Simulation summary

When SiH2Cl2 at the mono-Cl-terminated Si(111) surface, one Cl per topmost Si (molecular adsorption, coverage 0.87 nm⁻²) is calculated with r²SCAN+rVV10, the deformation energy of the surface is 0.00 eV, the distortion energy of the adsorbate, E_dist,ads is 0.00 eV, the E_int between the deformed adsorbate and surface is -0.25 eV, the nonlocal dispersion contribution to the adsorption energy is -0.18 eV, the ZPE change on adsorption is 0.01 eV and the highest harmonic vibrational frequency of the adsorbate is 2278 cm^-1.
We ran PBEsol ΔSCF on r²SCAN+rVV10 geometries on an O atom (in C2F3O2; bonded to C; accepting an H bond from O) of the adsorbed product of the step OH* + CF3COOH → O2CCF3* + H2O on (101)-oriented α-cristobalite SiO2 with a single-silanol surface concentration of 4.9 × 10¹⁴ cm⁻² (adsorption density 0.61 nm⁻²) (remark: not checked against measurements; the product may have lower forms) and found that its O 1s binding energy shift relative to O bonded to C in gas-phase CF3COOH is -0.89 eV.
When an In atom (bonded to 5 O; 3.73 Å from the defect) at interstitial H (charge -1; as H on metal; nearest metals Zn at 1.6 Å, Zn at 1.7 Å, Zn at 2.5 Å, Zn at 2.9 Å and Zn at 3.1 Å) in low-density a-InGaZnO4 (ρ = 5.53 g/cm³) is calculated with LAK on r²SCAN geometries (remark: such values missed their lab check, which had only other elements; a learned potential made the glass; usually not the lowest form at this charge; includes a lasting rearrangement of the glass), the ¹¹⁵In nuclear quadrupole coupling constant (C_Q) is 281 MHz.
We ran RPBE ΔSCF on r²SCAN+rVV10 geometries on a Si atom (in C3H9Si; bonded to 3 C, and to O of the surface) of the adsorbed product of the step SiMe3(NMe2) → SiMe3* + NMe2* on half-monolayer (2×1) phase of O in triply coordinated sites on Mo(110) (adsorption density 0.89 nm⁻²) (remark: not checked against measurements; the product may have lower forms) and found that its core-level Si 2p3/2 binding-energy shift (relative to Si bonded to N and 3 C in gaseous SiMe3(NMe2), after adding the adsorbate-free surface's work function) is 0.15 eV.